Within r2SCAN+rVV10, a rearranged form of bare monoclinic HfO2(001), after adsorbing 5.7 HBr per nm² (1.05 nm² cell) (remark: a rebuilt layer, which a real surface needn't reach; from a provisional projection) is found to have a ⟨ICOHP⟩ of Br–Hf bonds, added Br bound to 2 Hf of -2.53 eV and a mean Br-Hf bond order (ICOBI) for added Br bonded to 2 Hf of 0.44.